Formula, Symmetry, Case, Functional, Result
InGa3Se3S, -, 2D sheet, DFT-LDA, E_vac − E_VBM 6.1 eV
In4P2AsSb, No. 115, "neutral arsenic antisite on the phosphorus site, supercell of 32 atoms", optB88-vdW, calculated energy separation between the highest filled and lowest empty states 0.000 eV